According to r2SCAN+rVV10, a single Al adatom on the Al_0.75Ir_0.25 surface alloy on Al(111) (alloyed in the top layer only) (remark: a lower site may have been missed; the added element's arrangement is assumed) has a nearest-neighbour distance to Al at the saddle point for the most facile hop of 2.61 Å, a height above the topmost atom of the clean surface at the saddle point of the lowest-barrier hop of 2.12 Å and an absolute value of the Hirshfeld-projected spin moment on the adatom, easiest-hop TS of 0.00 Bohr magnetons.